Calculated properties

When orthorhombic Tl$_{2}$Cu$_{2}$SnSe$_{4}$ (110) in #42 (t$_{film}$ = 4.0 Å) is calculated with SOGGA, the E$_{vac}$ − E$_{CBM}$ is 4.15 eV.
When a Ga atom occupying an In lattice site (site 2 of 2) in rhombohedral In$_{2}$Al$_{3}$PAs$_{4}$ in #160 (sublattice concentration 1/8) is calculated with DFT-PBEsol, the substitutional energy is -0.39 eV.
When a Ga atom occupying a Si lattice site in Fe3C-type Pt$_{3}$Si (sublattice concentration 1/8) is calculated with r2SCAN+rVV10+SOC (remark: doubtful: it includes the strain energy of another functional's geometry), the substitutional energy is 0.29 eV.
When triclinic V$_{2}$Ni$_{13}$ in #2 is calculated with DFT (LDA) (remark: doubtful: it includes the strain energy of another functional's geometry), the E$_{form}$ is -0.14 eV/atom.
When V substituting for Ge in α-GeTe in R3m (1 in 16) is calculated with MACE-MPA-0 (machine-learned potential), the substitutional energy is 0.51 eV.
When monoclinic VNiGe (010) in #11 (t$_{film}$ = 8.1 Å) is calculated with DFT (LDA), the average DOS within approximately ±0.2 eV of the Fermi level is 0.898 states/eV per atom.
When a Mn atom occupying a Sc lattice site (site 1 of 3) in tetragonal Sc$_{5}$IrZn$_{4}$ in #123 (sublattice concentration 1/20) is calculated with DFT-PBEsol, the substitutional energy is 1.25 eV.
When triclinic Lu$_{3}$Sb$_{3}$TeO$_{12}$ in #1 is calculated with HSE06+D3, the enthalpy of mixing ΔH$_{mix}$ from the R-3 end members Sb$_{6}$TeO$_{12}$ and Lu$_{6}$TeO$_{12}$ is 44.66 meV per atom.
When hexagonal Ti$_{2}$CuAl$_{3}$ in #194 is calculated with EAM (force field) (remark: doubtful: it relaxed to a cell whose proportions differ from the given one's by over 8%), the incompressibility is 71 GPa.
We ran PET-MAD-S 1.6 (machine-learned potential) on orthorhombic CuPd$_{5}$AuSn in #38 and found that its incompressibility is 151 GPa.
We ran DFT-r2SCAN on tetragonal CaPb (110) in #123 (t$_{film}$ = 15.1 Å) and found that its average DOS within approximately ±0.2 eV of the Fermi level is 0.513 states/eV per atom.
We ran DFT-r2SCAN on Hg substituting for Zn in CaAu2AgZn2 in P-3m1 (1 in 12) and found that its average DOS within approximately ±0.4 eV of the Fermi level is 0.346 states/eV per atom.
We ran PET-OMat-S (machine-learned potential) on a neutral Zn vacancy (site 1 of 3) in La2Zn4InGa3 in P-4m2 (30-atom cell, from the pure elements) and found that its ΔE$_{f}$ is 1.27 eV.
When a free-standing 2D crystal of monoclinic Pt$_{3}$SeS$_{5}$ in #8 (layer count 2) is calculated with HSE06+D3, the calculated VBM–CBM gap is 1.71 eV.
We ran HISS+SOC on a (110) film of BeGeN2 (about 7 Å thick (on the ordered crystal's own axes), with Mg for the outermost Be) and found that its calculated VBM–CBM gap is 3.20 eV.
When Al substituting for Cd (site 5 of 7) in Cd7STe6 in R3m (1 in 21) is calculated with PBEsol+D3(BJ) (remark: doubtful), the net spin magnetic moment per cell is 0.340 μB and the maximum local spin moment is 0.047 μB.